First-principles data

Aluminum-site germanium in AlIn2Sb3 (space group P1) (1 in 6) was studied in HSE12s, where its density of states within about 0.4 eV of the Fermi level equals 0.345 states/eV per atom.

Within PBEsol, ordered PdGe0.5Si0.5 (space group P4mm) is found to have a lowest optical phonon at the zone centre (negative if imaginary) of 111.1 cm⁻¹.

GaCd2AgO4(100) surface (space group I-42m) (5.1 Å film) was studied in PBEsol, where its computed band gap equals 0.9 eV.

A neutral N vacancy (next to 3 Nb and 3 Y) in YNbN2 (space group Pnma) (32-atom cell, from the pure elements) was studied in HSE06 (remark: doubtful: it includes the strain energy of another functional's geometry), where its formation energy equals 3.0 eV.

A neutral hydrogen vacancy in Sr4N2HBr (space group R-3m) (32-atom cell) was studied in r2SCAN, where its mean outward shift of the defect site's first shell of neighbours equals 0.033 Å and its largest shift of a host atom equals 0.034 Å.

Zn8In3MgCa2 (space group P-4m2) was studied in MS0 (remark: doubtful: it includes the strain energy of another functional's geometry), where its energy of mixing from CaMg2Zn4 and CaIn2Zn4 in the I4/mmm structure equals -24.67 meV/atom.

Within r2SCAN+D3(BJ)-ATM, a (11-20)-oriented surface of HfSi2 (hafnium disilicide) (space group P6_222) (10.6 Å film) is found to have a surface energy of 2.0 J/m².

Within PBEsol, BiLa2O2 (space group I4/mmm) is found to have a density of states within about 0.4 eV of the Fermi level of 0.170 states/eV per atom.

Within HSE06, AlGaSc2N4(010) surface (space group C2/m) (6.1 Å film) is found to have a surface energy of 2.4 J/m².

The (100) surface of La6Ag5Al (space group Cmmm) (7.9 Å film) was studied in HSE06 (remark: doubtful: it includes the strain energy of another functional's geometry), where its surface energy equals 0.8 J/m².

Within PBEsol, W substituting for Ti (site 2 of 3) in Ti3TaGa2N2 (space group P3m1) (1 in 12) is found to have a density of states within about 0.4 eV of the Fermi level of 0.449 states/eV per atom.

Within r2SCAN, Zn4Hg2InCd5S12 (space group Cm) (close pair) is found to have a shortest distance between the two In atoms of 4.046 Å.